First-principles data

compound  method  shortest bond from adsorbate C to surface Ru [Å]  shortest bond from adsorbate O to surface Ru [Å]  longest C-C bond length within the adsorbate [Å]  C-H bond length within the adsorbate [Å]  C-O bond length within the adsorbate [Å]
CCHCO/Ru(0001)  rev-vdW-DF2  2.00  2.12  1.46  1.10  1.30